aqueous conversion of [Hf(C3H2O4)(OH)4]²⁻ (octahedral, singlet, ligand bound by 2 carboxyl O) to [Hf(C3H2O4)(OH)4(H2O)]²⁻ (octahedral, singlet, ligand bound by 1 carboxyl O), balanced by liquid water; ligand, in any protonation state: malonate / LC-ωPBE-D3(BJ)/SMD//B3LYP-D4 with no outer waters (remark: not checked against measurements) / standard-state Gibbs free energy change (25 °C): 39.1 kJ/mol
aqueous conversion of [ZnCl(OH)(H2O)2] (tetrahedral, singlet) to [ZnCl(OH)(H2O)4] (octahedral, singlet), liquid water as the balancing species / ωB97M-V/SMD//B3LYP-D4 with 12 explicit outer waters and a learned potential's vibrations (remark: not checked against measurements; unsure by about 10 kJ/mol) / standard-state Gibbs free energy change (25 °C): 6.0 kJ/mol